## Sn₅MgCa₂ [Pbam]
r²SCAN results
width of the hyperbolic frequency range: 0.00 eV
average interband ε₂ between 800 and 2500 nm: 73

## HfZr3S6 [C2/m]
r²SCAN results
width of the hyperbolic frequency range: 0.02 eV
average interband ε₂ between 800 and 2500 nm: 12

## Zn₅Ni₅Ca₂ [Pmmm]
r²SCAN results
width of the hyperbolic frequency range: 0.00 eV
average interband ε₂ between 800 and 2500 nm: 37

## Zn₄LaGe₃ [P4/mmm]
r²SCAN results
width of the hyperbolic frequency range: 0.00 eV
average interband ε₂ between 800 and 2500 nm: 43